Computed values

Q: What does ωB97X-D3(BJ) give for an intermediate of the gas-phase ligand exchange Ir(acac)(CO)2 + TiCl4 → IrCl(CO)2 + Ti(acac)Cl3 (singlet, with both the old and the new bonds; acac: acetylacetonate)?
A: The r_Ti–O (bond formed during the reaction) is 1.91 Å and the Mayer bond index of the Ti-O bond that the reaction creates is 0.94.

Task: estimate the PBEsol ΔSCF on r2SCAN+rVV10 geometries result for a Cl atom (bonded to Al, and to Ru of the surface; one of 2 alike) of intact adsorbed AlMeCl2 on Ru(0001)-(2×2) with 0.25 ML of O in hcp sites (coverage 0.99 per nm²) (remark: its lab check passed, but had no case like this).
Answer: Cl 2p3/2 binding energy (referenced to the Fermi level, calibrated to one measured line) 198.83 eV

Task: estimate the r2SCAN on HSE06 geometries result for an aluminum–titanium defect pair (Al_Ga–Ti_Ga) in beta-gallium sesquioxide [C2/m] (charge 0, spin 1/2, on the Ga site with 6 O at a mean 2.00 Å and the Ga site with 6 O at a mean 2.00 Å, about C1 symmetry, nucleus: Ga with 4 O at 1.83 to 1.87 Å, 3.29 Å from the atom with the most spin) (remark: rough, as it's sensitive to the k-mesh; the isotropic part lacks core polarization; in a test radical the isotropic part was over 25% off the all-electron value).
Answer: Fermi contact term for ⁶⁹Ga 55.8 MHz and axial hyperfine coupling constant b of ⁶⁹Ga (with A∥ = a + 2b) 1.53 MHz

Q: What does LAK on r2SCAN geometries give for cubic BN (F-43m) containing 2.7×10²¹ cm⁻³ substitutional Si on B sites (3.12% site fraction) (periodic array of neutral dopants, at the undoped r2SCAN lattice, no spin-orbit coupling) (remark: not checked against measurements)?
A: The ε_F − ε_c for the undoped host with a jellium background at matched electron concentration is 0.725 eV.